Calculated properties

cubic ordered Ta3Se0.5S0.5 (space group Pm-3) by HSE (remark: doubtful: the cell and its end members may not have kept one structure) -> mixing energy relative to Ta3Se and Ta3S in the Pm-3n structure 6.207 meV/atom